Calculated properties

Within DFT-r2SCAN, In substituting for Au in PtPd2Au in C2/m (1 in 9) is found to have a density of states within about 0.4 eV of the Fermi level of 1.152 states/eV per atom.
LaAgZn2 in Fm-3m was studied in DFT-r2SCAN, where its density of states within about 0.4 eV of the Fermi level equals 0.445 states/eV per atom.
Within DFT-HSE06, Al(Ni)^{0} in Pt3NiAl5 in P3m1 (36-site supercell) is found to have a density of states within about 0.4 eV of the Fermi level of 0.355 states/eV per atom.
P(Se) (site 1 of 8) in ordered TaW0.5Mo0.5Se4 in P3m1 (1-in-24 replacement) was studied in rVV10, where its density of states within about 0.4 eV of the Fermi level equals 0.382 states/eV per atom.